Compound, Theory, net energy change on reaction [eV]
expulsion of COF2 from F3Si–OCF3, "CCSD(T) (PySCF, basis: def2-TZVPD, threshold: 0.0001)", -0.179